Calculations on a substrate-free ultrathin HfO2 film (polar orthorhombic Pmn21 parent phase, (100) orientation, 12 cation layers) (hkl relative to a 3.4 Å × 5.1 Å × 3.8 Å cell, unpassivated) with LDA on r²SCAN+rVV10 geometries (remark: not checked against measurements) yield a surface energy γ (mean of both faces) of 2.07 J m⁻², an excess energy over the monoclinic bulk crystal (space group P21/c) of 519.5 meV per cation, an E_rel of the parent crystal (reference: bulk monoclinic P21/c) of 101.0 meV per cation and an absolute difference in E_vac between the top and bottom surfaces of 0.01 eV. Calculations on an M-phase (P21/c) Hf0.5Zr0.5O2 (-101) film with 8 layers of metal ions and vacuum on both sides (Hf planes alternating with Zr planes, H2O coverage: 3 per 35 Å² cell on each face) with PBEsol on r²SCAN+rVV10 geometries (remark: the same calculation in r2SCAN+rVV10 missed its lab check) yield a surface energy γ (mean of both faces, relative to the crystal and free H2O at 0 K) of -0.37 J m⁻² and a binding energy per adsorbed H2O relative to the pristine film (negative for favorable binding) of -1.292 eV. Calculations on a free-standing (100) slab of polar orthorhombic (Pca21) ZrO2 with 6 cation layers (polar axis [001], NH3-covered surfaces (2 NH3/26 Å² each)) with one-shot HSE06 on r²SCAN+rVV10 orbitals and geometries (remark: not checked against measurements) yield a surface energy γ (mean of both faces, relative to the crystal and free NH3 at 0 K) of 0.56 J m⁻², a total energy referenced to the bulk monoclinic (P21/c) crystal and isolated NH3 molecules at T = 0 K of 213.3 meV per cation, an E_rel of the parent crystal (reference: bulk monoclinic P21/c) of 62.4 meV per cation and a binding energy per adsorbed NH3 relative to the pristine film (negative for favorable binding) of -0.650 eV.